Simulation summary

Sc12Ni6P (space group Im-3)
functional: r2SCAN meta-GGA
average Bader volume per Sc atom: 13.9 Å^3
average Bader volume per Ni atom: 23.9 Å^3
average Bader volume per P atom: 34.2 Å^3

tetragonal CmTeF (space group P4/nmm)
functional: r2SCAN meta-GGA
mean atomic basin volume of curium from Bader analysis: 19.2 Å^3
average Bader volume per Te atom: 34.6 Å^3
average Bader volume per F atom: 12.4 Å^3

monoclinic Bi₂CuO₃(SO₄) (space group C2/c)
functional: r2SCAN+U
average Bader volume per Bi atom: 19.4 Å^3
average Bader volume per Cu atom: 9.6 Å^3
average Bader volume per S atom: 3.5 Å^3
average Bader volume per O atom: 14.1 Å^3

moganite-type aluminium orthophosphate
functional: r2SCAN meta-GGA
average Bader volume per Al atom: 3.5 Å^3
average Bader volume per P atom: 2.6 Å^3
average Bader volume per O atom: 17.8 Å^3